Calculated properties

[DFT (r2SCAN)] trigonal PbIr2S6 in P-31m, No. 162: volume = 21 Å³/atom
[DFT (r2SCAN)] trigonal Au7Mn2 in P-31m, No. 162 (remark: not the ground state): volume = 17 Å³/atom
[hybrid DFT (HSE06)] orthorhombic Al3BP4 in Amm2, No. 38: volume = 18 Å³/atom
[r2SCAN+rVV10] Ag3In2Sn3 in R-3m: volume = 23 Å³/atom